First-principles data

Task: estimate the r2SCAN+U result for Ba4 Co1 O12 Re2 (space group #166) (temperature: 600 K).
Answer: frequency below which heat is carried (50%) 55 cm-1 and frequency below which heat is carried (90%) 346 cm-1

Task: estimate the r2SCAN+rVV10 result for As2O3 (space group P21) (at 300 K).
Answer: frequency below which heat is carried (50%) 52 cm-1 and frequency below which heat is carried (90%) 566 cm-1

Q: What does DFT-r2SCAN give for zinc(II) oxide (ZnO) (space group #186) (temperature: 300 K)?
A: The frequency below which heat is carried (50%) is 72 cm-1 and the frequency below which heat is carried (90%) is 165 cm-1.